{"compound": "Ti2WIn", "space_group": "P4/mmm", "method": "AM05", "remark": "without LO-TO splitting", "highest optical phonon frequency at Γ [cm-1]": 286}
{"compound": "BaScCu2Si2", "space_group": "P-3m1", "method": "r²SCAN+SOC", "density of electronic states g(E) within roughly 0.2 eV on either side of the Fermi level [states/eV per atom]": 0.365}